DFT results

formula & symmetry & system & functional & wire-grid extinction ratio at 202 nm [dB] & wire-grid transmittance at 202 nm [%] \\
\hline
inverse spinel NiFe2O4 & Imma & gap: HSE06, wavelength: 202, period: 105, width: 31, height: 157 & Meep, on r2SCAN+U with the gap of HSE06 & 34.4 & 29 \\